Calculated properties

Formula; Symmetry; Method; Result
Ni2Se3Ta; P21/m, #11; r²SCAN+rVV10; "mean Bader basin volume (Ni) 11.9 Å³; mean Bader basin volume (Ta) 13.1 Å³; mean Bader basin volume (Se) 26.1 Å³"
Co2Sc3; C2/m, #12; DFT (r2SCAN); "mean Bader basin volume (Sc) 13.4 Å³; mean Bader basin volume (Co) 25.1 Å³"
AuBaS6; P-1, #2; r²SCAN+rVV10; "mean Bader basin volume (Ba) 25.6 Å³; mean Bader basin volume (Au) 21.1 Å³; mean Bader basin volume (S) 24.6 Å³"
RbMgAcBr6; P-31c; r²SCAN+rVV10; "mean Bader basin volume (Rb) 29.5 Å³; mean Bader basin volume (Mg) 6.0 Å³; mean Bader basin volume (Ac) 25.9 Å³; mean Bader basin volume (Br) 44.3 Å³"
C16H12BF4FeNO2; P-1; r²SCAN+rVV10; "mean Bader basin volume (N) 11.4 Å³; mean Bader basin volume (H) 6.2 Å³; mean Bader basin volume (Fe) 8.8 Å³; mean Bader basin volume (B) 1.0 Å³; mean Bader basin volume (C) 10.4 Å³; mean Bader basin volume (O) 17.7 Å³"
Ba2CaPd4Sn3; P-4m2, #115; DFT (r2SCAN); "mean Bader basin volume (Ba) 27.2 Å³; mean Bader basin volume (Ca) 14.4 Å³; mean Bader basin volume (Pd) 26.1 Å³; mean Bader basin volume (Sn) 26.3 Å³"
Ag2RbTaTe4; Ama2, #40; r²SCAN+rVV10; "mean Bader basin volume (Rb) 32.2 Å³; mean Bader basin volume (Ag) 23.5 Å³; mean Bader basin volume (Ta) 17.6 Å³; mean Bader basin volume (Te) 44.9 Å³"
CoO8P2Ti; P1, #1; r²SCAN+U; "mean Bader basin volume (Co) 10.1 Å³; mean Bader basin volume (Ti) 6.8 Å³; mean Bader basin volume (P) 2.8 Å³; mean Bader basin volume (O) 15.1 Å³"